Simulation summary

DFT (PBEsol) gives the α-PbO2 form of TiO2 co-doped on the Ti sublattice with 2 Zn and 4 Sb per 12 formula units (lowest arrangement found, stress-free) (remark: the same calculation in r2SCAN+rVV10 missed its lab check; these methods wrongly put other TiO2 phases below rutile; the α-PbO2-type cell's phonons weren't tested) an energy relative to the rutile phase of 2.0 meV per formula unit.
r2SCAN+rVV10 predicts that vacancy-compensated Lu-doped HfO2 (monoclinic, P21/c) with 6.25% Lu on cation sites and 1.56% vacancies on O sites (clamped to the polar phase's (001) plane at -2% biaxial strain, in its own lowest orientation, one quasi-random Hf30Lu2O63 cell) has an effective coordination number of Lu of 6.2, a mean bond length of Lu of 2.180 Å, an effective coordination number of Hf of 6.6, a mean bond length of Hf of 2.106 Å, an effective coordination number of O of 3.4 and a mean bond length of O of 2.109 Å.
RPBE//rev-vdW-DF2 gives COOH* → CO2* + H* on Hf/N-terminated HfN(100) (remark: not checked against measurements) a reaction energy (each species adsorbed separately) of -0.58 eV.
HSE06 hybrid DFT predicts that Nb on Hf's site next to Y on Hf's site in monoclinic HfO2 in P21/c (charge -1, spin 1/2, about C1 symmetry, nucleus: Y with 7 O at 2.17 to 2.36 Å, part of the defect, 3.3 Å from the atom with the most spin) (remark: hardly checked against measurements for such a metal; the isotropic part lacks core polarization) has an isotropic ⁸⁹Y hyperfine coupling a of -1.61 MHz and an axial ⁸⁹Y hyperfine coupling b (A∥ = a + 2b) of -0.17 MHz.